Simulation summary

MACE-MPA-0 (machine-learned potential) run on Ca2O4Pt (Cmmm) (remark: without LO-TO splitting) finished: highest phonon wavenumber at q = 0 (without LO–TO splitting) = 521 cm^-1